DFT results

## orthorhombic Ga$_6$Fe$_6$Nd (space group Immm), compare: mixture
LDA against the same mixture relaxed again results
energy above the competing phase assemblage in the local-density approximation: -30 meV atom⁻¹

## monoclinic KCl$_5$(20$\bar{3}$) surface (space group Cm)
r²SCAN+rVV10 results
surface formation energy: 0.15 J/m2